DFT results

crystal & system & functional & remark & result \\
\hline
bare Ru(0001) surface & reaction Hf(NEtMe)4 → Hf(NEtMe)3* + NEtMe* (Hf(NEtMe)4 = tetrakis(ethylmethylamido)hafnium) at a full inhibitor layer of ethanol (bound by EtOH → C2H5O* + ½ H2; 5.7 per nm²), less one molecule per cell,, lateral cell area: 1.57 nm² & rev-vdW-DF2//r2SCAN+rVV10 & not checked against measurements; from a constrained structure, not a true saddle; the inhibitors move aside, over an unknown barrier & ETS relative to the separated reactants 0.62 eV; activation energy Ea referenced to the adsorbed state 1.27 eV; TS energy on the inhibited surface relative to that on the uninhibited surface, each at its best site 2.94 eV \\
amorphous HfO2 & reaction Hf-O + CH3OH → Hf-OCH3 + H-O of one molecule with one Hf-O bond, at one 2.2 Å bond picked as typical, with the attacked Hf bonded to 8 O, and the leaving O to 3 Hf at angles of 103° and 144° to the bond & PBE0-D3(BJ) on r2SCAN+rVV10 geometries & barely checked against measurements; a learned potential made the glass; other bonds change too; probably about 0.2 eV too low, to judge by coupled cluster on molecules; the search is unsure in glasses with a metal; the attacked bond doesn't fully break & ETS (vs. free gas + empty glass) 4.24 eV \\
bare Mo(110) surface & reaction [C4H9S]* + Mo(NMe2)4 → NMe2* + [C4H9S]Mo(NMe2)3 (Mo(NMe2)4 = tetrakis(dimethylamido)molybdenum) at a full inhibitor layer of butanethiol (bound by BuSH → C4H9S* + ½ H2; 5.9 per nm²), less one molecule per cell,, lateral cell area: 1.54 nm² & r2SCAN+rVV10 & not checked against measurements; from a constrained structure, not a true saddle; its electronic state is in doubt & ETS relative to the separated reactants 5.86 eV; activation energy Ea referenced to the adsorbed state 6.38 eV \\
amorphous SiO2 with 4.1 OH per nm² & reaction O-H* + Al(iBu)3 → O-Al(iBu)2* + isobutane (Al(iBu)3 = triisobutylaluminium), 1.45 nm² cell & r2SCAN+rVV10 & this method missed its lab check on barriers; one patch of a glass that a learned potential made; the reference surface relaxed to a lower form; the slab has a lower form & ETS relative to the separated reactants -1.11 eV \\
pristine amorphous Al2O3 surface & ligand transfer O* + NbF5 → O-NbF4* + F*, which hands F to a top Al atom (originally bonded to 3 O), lateral cell area of 1.11 nm² & HSE06-D3(BJ)//r2SCAN+rVV10 & not checked against measurements; a higher saddle may lie on the way; one patch of a glass that a learned potential made & transition state energy with respect to the separated reactants -2.64 eV; reverse barrier 0.02 eV \\
bare W(110) surface & reaction HfCl4 → HfCl3* + Cl* at a full inhibitor layer of tris(dimethylamino)(methyl)silane (bound by SiMe(NMe2)3 → SiC5H15N2* + C2H6N*; 1.3 per nm²), less one molecule per cell,, lateral cell area: 1.48 nm² & r2SCAN+rVV10 & not checked against measurements & ETS relative to the separated reactants -2.89 eV; activation energy Ea referenced to the adsorbed state 0.36 eV; TS energy on the inhibited surface relative to that on the uninhibited surface, each at its best site 0.13 eV; ΔE, separated reactants → adsorbed products -2.98 eV \\
amorphous Si3N4 film surface with NH2 and NH site densities of 4.3 and 4.3 nm⁻², respectively & reaction N-H* + Hf(OtBu)4 → N-Hf(OtBu)3* + tBuOH (Hf(OtBu)4 = tetrakis(tert-butoxo)hafnium) at a full inhibitor layer of acetylacetone (enol) (bound by Hacac + NH2* → C5H7O2* + NH3; 3.4 per nm²), less one molecule per cell,, lateral cell area: 1.16 nm² & optB88-vdW//r2SCAN+rVV10 & not checked against measurements; a higher saddle may lie on the way; its edge-sharing tetrahedra may be unusually reactive; one patch of a glass that a learned potential made; the slab has a lower form & ETS relative to the separated reactants 2.21 eV; TS energy on the inhibited surface relative to that on the uninhibited surface, each at its best site 3.33 eV \\
bare TiN(100) & reaction Ru(chd)(CO)3 → C9H7O3Ru* + H* (by C-H scission, on the surface's metal atoms; Ru(chd)(CO)3 = tricarbonyl(1,3-cyclohexadiene)ruthenium) at a full inhibitor layer of acetylacetone (enol) (bound by Hacac → C5H7O2* + ½ H2; 3.4 per nm²), less one molecule per cell,, 1.78 nm² cell & optB88-vdW//r2SCAN+rVV10 & not checked against measurements; from a constrained structure, not a true saddle & ETS relative to the separated reactants 1.62 eV; TS energy on the inhibited surface relative to that on the uninhibited surface, each at its best site 1.79 eV \\
bare Cu(111) surface & reaction [C6H4N3]* + Hf(NMe2)4 → NMe2* + [C6H4N3]Hf(NMe2)3* (Hf(NMe2)4 = tetrakis(dimethylamido)hafnium) at a full inhibitor layer of benzotriazole (bound by benzotriazole → C6H4N3* + ½ H2; 4.7 per nm²), less one molecule per cell,, lateral cell area: 1.48 nm² & r2SCAN+rVV10 & not checked against measurements; an unconfirmed saddle & ETS relative to the separated reactants 1.55 eV; activation energy Ea referenced to the adsorbed state 2.21 eV \\
amorphous TiO2 surface bearing 4.1 OH groups per nm² & reaction O-H* + MoO2Cl2 → O-MoO2Cl* + HCl at a full inhibitor layer of butylphosphonic acid (bound by BuPO3H2 + OH* → PC4H10O3* + H2O; 3.4 per nm²), less one molecule per cell,, lateral cell area: 1.46 nm² & optB88-vdW//r2SCAN+rVV10 & not checked against measurements; a lower path may exist; an unconfirmed saddle; one patch of a glass that a learned potential made; the reference layer relaxed to a lower form & ETS relative to the separated reactants 0.34 eV; activation energy Ea referenced to the adsorbed state 1.24 eV; TS energy on the inhibited surface relative to that on the uninhibited surface, each at its best site 1.11 eV \\
hydroxylated monoclinic ZrO2(-111) facet bearing 4.5 bridging OH groups per square nanometer & reaction O-H* + Ru(EtCp)2 → O-Ru(EtCp)* + EtCpH (Ru(EtCp)2 = bis(ethylcyclopentadienyl)ruthenium) at a full inhibitor layer of butanethiol (bound by BuSH + OH* → C4H9S* + H2O; 3.0 per nm²), less one molecule per cell,, lateral cell area: 1.33 nm² & HSE06-D3(BJ)//r2SCAN+rVV10 & not checked against measurements; from a constrained structure, not a true saddle & ETS relative to the separated reactants 1.55 eV; activation energy Ea referenced to the adsorbed state 2.86 eV; TS energy on the inhibited surface relative to that on the uninhibited surface, each at its best site 0.77 eV \\